Simulation summary

[r2SCAN+rVV10 on rescaled rev-vdW-DF2 geometries] CoSi(100) slab with one Ir atom substituted at the Co site 3.0 Å below its Co/Si-terminated surface (remark: the same calculation in rev-vdW-DF2 missed its lab check on pure metals; the slab may have a lower magnetic state; the clean slab may be magnetic): energy to replace one cobalt atom with iridium, using solid iridium and ferromagnetic solid cobalt as reservoirs = 0.01 eV